First-principles data

compound & symmetry & theory & resistivity–mean free path product along the worst axis [×10⁻¹⁶ Ω m²] \\
\hline
SrPt$_2$GaSi & P4/nmm, no. 129 & r2SCAN & 30.6 \\
YRhPdSi2 & I-4m2 & r2SCAN & 20.9 \\